[r²SCAN] amorphous In-Ga-Zn oxide (In:Ga:Zn = 4:1:1), 11 O atoms (those within 4 Å of the defect) at an O vacancy (charge +2; the missing O was bonded to 3 In; nearest metals In at 2.3 Å, In at 2.5 Å, In at 2.8 Å, In at 3.0 Å and In at 3.1 Å) (remark: not checked against measurements; a learned potential made the glass; without the cell's charged background, about 0.2 eV higher per unit of positive charge): mean initial-state chemical shift in O 1s binding energy with respect to the same sites in the defect-free host = 0.30 eV